Calculations on C5 Nb1 Zr5 in C2/m (+1.5% [001] uniaxial strain, lateral dimensions fixed) with r²SCAN+D3(BJ)-ATM yield an average DOS within approximately ±0.4 eV of the Fermi level of 0.315 states/eV per atom, an E_strain of 3.865 meV per atom and a stress along the uniaxial loading direction (positive for tension) of 5.913 GPa.

With HSE, we obtain for C4 Hf1 P1 Zr7 in R3m an average DOS within approximately ±0.4 eV of the Fermi level of 0.277 states/eV per atom.

Calculations on Pd2Cu7Sn3 in Imm2 with LDA yield an average DOS within approximately ±0.4 eV of the Fermi level of 0.317 states/eV per atom.

With optPBE-vdW, we obtain for Co1 Ge2 Ni3 in P3m1 (in the PtNi3Ge2 lattice) an average DOS within approximately ±0.4 eV of the Fermi level of 0.760 states/eV per atom, a spin polarisation in the vicinity of the Fermi level of -4.98 % and a largest atomic spin magnetic moment of 0.212 μ_B.

With GGA-PBEsol, we obtain for Al3 Fe1 Ru4 in P4/mmm an average DOS within approximately ±0.4 eV of the Fermi level of 0.653 states/eV per atom and a largest atomic spin magnetic moment of 2.442 μ_B.

With r²SCAN, we obtain for Ni1 P2 Si1 in P-4m2 (C222 ordering) an average DOS within approximately ±0.4 eV of the Fermi level of 0.396 states/eV per atom and an energy relative to the P-4m2 ordering of 0.000 meV per atom.

With vdW-DF-C09, we obtain for Ir3 O8 Ta1 in R-3 an average DOS within approximately ±0.4 eV of the Fermi level of 0.403 states/eV per atom.

Calculations on FeNi2Al3 in P4/mmm with LAK yield an average DOS within approximately ±0.4 eV of the Fermi level of 0.422 states/eV per atom.